Simulation summary

PBEsol ΔSCF on r2SCAN+rVV10 geometries gives a C atom (in a molecule with no bond to the surface; bonded to 2 H and 2 C) of intact adsorbed Si(nPr)(OMe)3 on α-cristobalite SiO2(101) with 2.4 OSiMe3 and 2.4 OH per nm² (coverage 0.61 per nm²) (remark: not checked against measurements; one of several forms of this termination) a core-level C 1s binding-energy shift (relative to C bonded to 2 H and 2 C in gaseous Si(nPr)(OMe)3) of -0.40 eV.